Computed values

* H2PbSr3 [No. 63]: DFT-HSE06 E_form -0.63 eV atom⁻¹